DFT-PBEsol gives Pd2Pt3Ga (P63/mcm) a density of 16.37 g/cc and a DOS at the Fermi level of 0.71 per eV per atom.